HSE06 hybrid DFT gives monoclinic In7HgCu7BaO16 in C2/m, No. 12 a density of 6.57 g/cm³ and an energy above competing phases of 53 meV/atom.

r2SCAN meta-GGA gives tetragonal lead yttrium nitride PbY7N7 in P4/mmm, No. 123 a volume of 15.9 Å³/atom.

r2SCAN meta-GGA predicts that tetragonal aluminum titanium nitride AlTi36N40 in P4mm, No. 99 has a volume of 10.0 Å³/atom.

r2SCAN meta-GGA gives rhombohedral rhodium platinum arsenide Rh12Pt2As7 in R-3, No. 148 a density of 10.94 g/cm³, an energy above competing phases of -4 meV/atom, a cohesive energy of 5.11 eV/atom and a states at Fermi level of 0.29 per eV per atom.

r2SCAN meta-GGA gives orthorhombic Cs3SbO4 in Pnma, No. 62 a density of 4.75 g/cm³, an energy above competing phases of -173 meV/atom and a cohesive energy of 3.71 eV/atom.

r2SCAN meta-GGA predicts that W9Tc11Zn3Si37 in P4mm has a volume of 13.1 Å³/atom.

r2SCAN+rVV10 gives the (001) surface of MgGeSb2 in I-42d (remark: may be polar) a surface energy of 0.75 J/m2.

HSE06 hybrid DFT gives orthorhombic Cu3Bi2LuO3Se3 in Pmmn, No. 59 a calculated band gap of 1.78 eV.